First-principles data

PBEsol gives ScTlCu$_2$O$_4$ (P$\bar{3}$m1) (superlattice with 1/1 periodicity) a DOS near E$_F$ (about ±0.4 eV) of 0.524 states/eV per atom.
PBEsol gives Ge$_2$SnPbC$_2$ (Imm2) (superlattice with 1/1 periodicity) (remark: doubtful: the cells may differ in a second way, such as a distortion that only some of them made, so their differences needn't come from the stated change) a DOS near E$_F$ (about ±0.4 eV) of 0.270 states/eV per atom.
PBEsol gives Ru2Ni4Al2C (P4/mmm) a DOS near E$_F$ (about ±0.4 eV) of 0.776 states/eV per atom.
PBEsol predicts that ZrTa3AlSn (Amm2) (2 + 2 superlattice) has a DOS near E$_F$ (about ±0.4 eV) of 0.652 states/eV per atom.
HSE12 predicts that Mo$_4$C$_3$ (R$\bar{3}$m) has a DOS near E$_F$ (about ±0.4 eV) of 0.343 states/eV per atom.
OFR2 gives MnFePt$_2$Ni$_4$ (P$\bar{4}$m2) (superlattice with 1/1 periodicity) a DOS near E$_F$ (about ±0.4 eV) of 1.012 states/eV per atom, a spin polarisation near the Fermi level of -32.53 % and a largest atomic spin magnetic moment of 3.594 μ_B.
r²SCAN gives CrMoP$_2$ (P$\bar{6}$m2) (superlattice with 4/4 periodicity) a DOS near E$_F$ (about ±0.4 eV) of 0.488 states/eV per atom.
r²SCAN gives Mg$_2$YSi$_2$ (I4/mmm) a DOS near E$_F$ (about ±0.4 eV) of 0.395 states/eV per atom.